{"compound": "Hf5S2Se6Te2", "space_group": "P3m1", "system": "P substituting for Te (site 1 of 2), 1 in 6", "method": "r²SCAN", "N(E) within ~0.4 eV of E_F [states/eV per atom]": 0.122}
{"compound": "Nb3Se2", "system": "neutral Nb vacancy (10-fold site) in a sheet, 45-atom cell", "method": "LDA", "N(E) within ~0.4 eV of E_F [states/eV per atom]": 0.452}